DFT results

1. trimolybdenum silicide [Pm-3n], bound P–vacancy pair, with the vacancy on the Mo site,, 6 Mo and 3 Si around the phosphorus atom: r²SCAN shortest phosphorus-molybdenum distance 2.34 Å, shortest phosphorus-silicon distance 2.39 Å, P offset from the closest perfect-lattice Mo position (a vacancy) 0.57 Å